Calculated properties

Calculations on SnZnTe2 (P6_3mc) with HISS yield a computed smallest direct gap of 0.947 eV.
With GW (G0W0 from r²SCAN), we obtain for K4InBr5 (I4/m) a computed widest gap near the Fermi level of 4.920 eV and a computed gap between filled and empty levels of 4.920 eV.
With PET-OMat-S (machine-learned potential), we obtain for Sr2AuCu (P21/m) a formation energy of -0.4 eV/atom.
With PBEsol, we obtain for ordered Cd0.6Zn0.4S (Cm) a volume of 22 Å³/atom.
With LDA, we obtain for the (100) surface of GaAl2P2Sb (I-4m2) (t_film = 10.0 Å) an electron affinity of 4.6 eV.
Calculations on substitutional Ta on the In site (Ta_In) in L12 Pt3In (1 out of 8) with PBEsol yield a substitution energy of -2.4 eV.
With r²SCAN+SOC, we obtain for a neutral Sn vacancy defect (Vac_Sn) (site 1 of 2) in Ir5In2Sn5 (I4mm) (36-atom simulation cell, with respect to the elemental phases) a formation energy of 3.1 eV.
Calculations on substitutional Ga on the Si site (Ga_Si) (site 3 of 5) in Ge2Si5C (P3m1) (20% Ga doping) with LDA yield a density of states within about 0.4 eV of the Fermi level of 0.164 states/eV per atom.
Calculations on the (010) surface of ScZnSn (Pnma) (t_film = 8.6 Å) with r²SCAN yield a density of states within about 0.2 eV of the Fermi level of 0.575 states/eV per atom.
With HISS, we obtain for La5CoAu2 (Pbam) a density of states within about 0.4 eV of the Fermi level of 0.802 states/eV per atom.
Calculations on substitutional Ge on the Si site (Ge_Si) (site 5 of 5) in HfCo2NiSi5 (P3m1) (1 out of 20) with rev-vdW-DF2 yield a density of states within about 0.4 eV of the Fermi level of 0.382 states/eV per atom.
With r²SCAN, we obtain for the (110) surface of RhGa4 (P-42_1c) (t_film = 10.5 Å) a work function of 4.5 eV.
Calculations on Cu2Cr3TaS8 (P2/m) with r²SCAN+rVV10 (remark: not the ground state) yield a density of states within about 0.4 eV of the Fermi level of 0.112 states/eV per atom, a spin polarisation near the Fermi level of 16.20 % and a largest spin moment on one atom of 2.832 μB.
Calculations on substitutional Cs on the Ba site (Cs_Ba) (site 2 of 2) in Ba2Bi2O7 (Imma) (1 out of 8) with HSE06 yield a substitution energy of 6.1 eV.
Calculations on β-tungsten monoboride (Cmcm) with TM (remark: doubtful: it includes the strain energy of another functional's geometry) yield a formation energy of -0.4 eV/atom. Experimentally, WB (tetragonal, I41/amd) has a formation enthalpy of -71.1 kJ/mol (298 K).
Calculations on the (11-20) surface of HfPo (P6_3/mmc) (t_film = 7.4 Å) with HSE06 (remark: doubtful: it includes the strain energy of another functional's geometry) yield a surface energy of 0.6 J/m2.
Calculations on Ag substituting for Bi in Bi2Ge3O9 (P63/m) (1 in 4) with r²SCAN yield a net spin moment of the cell of 2 μB and a largest spin moment on one atom of 0.648 μB.
With r²SCAN, we obtain for Sc5GaN6 (C2/m) a lattice constant a of 5.478 Å, a lattice constant b of 9.483 Å and a lattice constant c of 5.476 Å.
Calculations on Ti4AuGaC2 (P-6m2) with MACE-MPA-0 (machine-learned potential) yield a bulk modulus of 139 GPa.
Calculations on the (001) surface of ZnSi2O5 (Cmcm) (t_film = 9.7 Å) with mTASK yield an electron affinity of 2.0 eV.
With HSE06, we obtain for neutral antisite In on the As sublattice (In_As) (site 5 of 5) in ordered In0.875Ga0.125As0.875Sb0.125 (Cm) (supercell of 32 atoms) a computed gap between filled and empty levels of 0.000 eV.
With M05-2X, we obtain for the neutral H interstitial (H_i) in potassium iododichloride (R-3m) (supercell of 28 atoms) a computed widest gap near the Fermi level of 4.964 eV, a computed gap between filled and empty levels of 4.964 eV, a net spin moment of the cell of 1 μB and a largest spin moment on one atom of 0.540 μB.
With r²SCAN+D3(BJ), we obtain for a two-dimensional crystal of ZrS2Br2 (P-1) (1L) a cleavage energy of 0.2 J/m2.
Calculations on a neutral Sn vacancy defect (Vac_Sn) in ordered PbSnS1.5Te0.5 (P-1) (32-atom simulation cell, with respect to the elemental phases) with HSE06 (remark: doubtful: it includes the strain energy of another functional's geometry) yield a formation energy of 0.7 eV.
With r²SCAN, we obtain for the (100) surface of Hf2CoSn (P2_1/m) (t_film = 10.9 Å) a mean distance to the nearest neighbour of 2.591 Å, a distance between the film's outermost nuclei of 9.927 Å and a shortest distance between two atoms of 2.516 Å.
Calculations on substitutional In on the Zn site (In_Zn) in ordered Hf0.5Ti0.5Zn (Fm-3m) (1 out of 16) with r²SCAN yield a lattice constant a of 6.443 Å, a mean distance from the doped site to its 8 nearest neighbours of 2.869 Å and a change in volume per atom of 1.572 %.
With r²SCAN, we obtain for neutral antisite Ga on the In sublattice (Ga_In) in InGaSe3 (Cc) (supercell of 30 atoms) a computed widest gap near the Fermi level of 1.342 eV and a computed gap between filled and empty levels of 1.342 eV.
Calculations on a neutral Y vacancy defect (Vac_Y) in D03 Mg3Y (Y-rich limit, 32-atom supercell) with mBEEF yield a formation energy of 0.5 eV.
Calculations on AgIn12Bi6 (R-3) with HSE06 yield a computed band gap of 0.0 eV.
Calculations on the (100) surface of SrYSb (I4/mmm) (9.5 Å film) with r²SCAN yield a surface energy of 0.8 J/m2.
Calculations on substitutional Si on the Pb site (Si_Pb) in α-plumbic oxide (Pbcn) (1 out of 8) with r²SCAN yield a computed gap between filled and empty levels of 0.000 eV.
With PBEsol, we obtain for YW4Cu3O12 (Im-3) a density of states within about 0.4 eV of the Fermi level of 0.474 states/eV per atom.